DFT results

Task: estimate the r²SCAN result for PdNiSn (P4/nmm).
Answer: density of states within about 0.2 eV of the Fermi level 0.247 states/eV per atom

Q: What does r²SCAN give for Mn2Pd4InP (R-3m)?
A: The density of states within about 0.2 eV of the Fermi level is 0.391 states/eV per atom, the spin polarisation near the Fermi level is -8.84 % and the largest spin moment on one atom is 4.230 μB.

Q: What does HSE give for orthorhombic Ta<sub>3</sub>HgN (Cmcm)?
A: The density of states within about 0.2 eV of the Fermi level is 0.334 states/eV per atom.

Q: What does GGA-PBEsol give for tetragonal CoPtNi<sub>2</sub>Si<sub>4</sub> (I4mm)?
A: The density of states within about 0.2 eV of the Fermi level is 0.342 states/eV per atom.

Q: What does r²SCAN give for orthorhombic SrAuSn<sub>2</sub> (Cmcm) (uniaxial strain ∥ [100]: +1%)?
A: The density of states within about 0.2 eV of the Fermi level is 0.310 states/eV per atom, the energy relative to the unstrained cell is 0.348 meV/atom and the uniaxial stress, positive in tension is 0.433 GPa.

Task: estimate the HSE result for tetragonal Zr<sub>2</sub>HgGa (P4/mmm).
Answer: density of states within about 0.2 eV of the Fermi level 0.472 states/eV per atom and mean Fermi velocity 6.373 10⁵ m/s

Task: estimate the HSE result for tetragonal Hf<sub>2</sub>OsIn (P4/mmm) (remark: doubtful).
Answer: density of states within about 0.2 eV of the Fermi level 0.565 states/eV per atom and mean Fermi velocity 3.832 10⁵ m/s

Q: What does SCAN give for cubic YSe (F-43m)?
A: The density of states within about 0.2 eV of the Fermi level is 0.536 states/eV per atom, the mean Fermi velocity is 5.671 10⁵ m/s and the energy relative to the rocksalt structure is 414.3 meV/atom.